DFT results

Within rev-vdW-DF2, the elementary step CH3OH* → CH3* + OH* on NiSi(111) with mixed Ni/Si termination (remark: not checked against measurements) is found to have a reaction energy (each species adsorbed separately) of -2.18 eV. the ring-opening step C6(ring, ad) → C6(chain, ad) on the Al-terminated Al3Ti(110) slab (chain-C6: a chain of bare carbon atoms, ring-C6: a ring of bare carbon atoms) was studied in RPBE//rev-vdW-DF2 (remark: not checked against measurements; the surface itself rearranges), where its reaction energy (each species adsorbed separately) equals -0.77 eV.